Computed values

compound & system & functional & remark & result \\
\hline
C-for-O substitution with extra H near the interface of a-SiO2 capping a-InGaZnO4 (model 2) & 1.7 Å from interface 1 on the amorphous SiO2 side & DFT-r2SCAN & one site in one model; a metastable level in HSE06; the passivant doesn't stay bonded at the defect; its depth differs with its charge; the same calculation in HSE06 missed its lab check & (+2/+1) charge transition level above the a-InGaZnO4 VBM 0.20 eV \\
an O vacancy near the interface of amorphous Al2O3 on amorphous InGaZnO4 & 2.0 Å into the amorphous Al2O3 from interface 1 & DFT-HSE06 & one site in one model; a metastable level; this method missed its lab check & (+1/0) charge transition level above the a-InGaZnO4 VBM 2.37 eV \\